Computed values

* substitutional sulfur impurity at the amorphous-Ti0.50Ge0.50-on-Ge contact (sample 1, atomic plane 1, Ge site 1, first shell of 1 Ti and 4 Ge): a tunnelling model on r²SCAN (VASP, relaxed) log10(contact resistivity in ohm-cm²) -9.42
* substitutional carbon impurity at the amorphous-Zr0.50Si0.50-on-Si contact (sample 3, atomic plane 1, Si site 3, first shell of 2 Zr and 4 Si): a tunnelling model on r²SCAN (VASP, relaxed) log10(contact resistivity in ohm-cm²) -9.19